Calculated properties

FeCu$_{2}$Al$_{4}$ (space group #166) (ordered, space group R-3m, 100% unlike pairs) was studied in vdW-DF-cx (remark: doubtful: the average over energy may be far from the value at the Fermi level itself, and can even change the other way), where its density of states within about 0.4 eV of the Fermi level equals 0.385 states/eV per atom. Within PBEsol+DMFT, Y$_{2}$CoPt (space group #123) is found to have a largest lasting moment of a d shell in the paramagnet of 0.733 μB, a largest instantaneous moment of a d shell of 1.587 μB and a mass enhancement of the quasiparticles of 2.337. Within r2SCAN, Pu2O2Se (space group P-3m1) is found to have a largest spin moment on one atom of 4.963 μB. Within r2SCAN, Ru$_{2}$IrO$_{6}$ (space group #164) is found to have a lattice constant a of 3.445 Å, a lattice constant c of 8.261 Å, a density of 9.588 g/cm³, a mean distance to the nearest neighbour of 2.070 Å, a shortest distance from Ru to its first shell of neighbours of 2.068 Å and a longest distance from Ru to its first shell of neighbours of 2.110 Å. Within r2SCAN, BaSb (space group #225) is found to have a density of 4.832 g/cm³, a mean distance to the nearest neighbour of 3.544 Å, a lattice constant a of 7.089 Å and a shortest distance from Ba to another atom of 3.544 Å. Within LDA, MnGe$_{4}$Se$_{5}$ (space group #79) (remark: not the ground state) is found to have a largest spin moment on one atom of 4.024 μB. Within PBEsol, cadmium metastannate (space group #155) (remark: doubtful) is found to have a hole mass (harmonic mean over directions) of 1.611 m_e. Sr2HfTiO6 (space group P4/mmm) (at 2.5 GPa) was studied in G0W0+BSE, where its reflectance at 589 nm equals 14.34 % and its refractive index at 589 nm equals 2.219. MgBi4O8 (space group P-1) was studied in HSE06, where its formation energy equals -1.25 eV per atom. Within MGGAC, Pb$_{2}$HfZrO$_{6}$ (space group #123) (remark: doubtful) is found to have a hole mass (harmonic mean over directions) of 0.490 m_e. Al2Se3S2 (space group Cm) (-1% uniaxial strain along [010]) was studied in HSE06, where its volume equals 24.3 Å³ per atom. GdNiSi (space group I41md) was studied in PBEsol+U, where its magnetic moment equals 2.44 μB per atom. Within PBEsol, Co2RhNi2Al5 (space group P4mm) (remark: doubtful) is found to have a density of states within about 0.2 eV of the Fermi level of 0.534 states/eV per atom, a spin polarisation near the Fermi level of -0.17 % and a largest spin moment on one atom of 0.336 μB. NaScAg2Cl6 (space group R3) was studied in optPBE-vdW (remark: doubtful; without LO-TO splitting), where its highest zone-center phonon equals 277 cm⁻¹. SrCaPd$_{2}$O$_{6}$ (space group #38) (uniaxial [010] strain of -1.6%) was studied in TASK (remark: doubtful), where its electron effective mass equals 1.53 electron masses. Within HSE06, MnNiS$_{2}$O$_{8}$ (space group #164) is found to have a calculated band gap of 5.02 eV.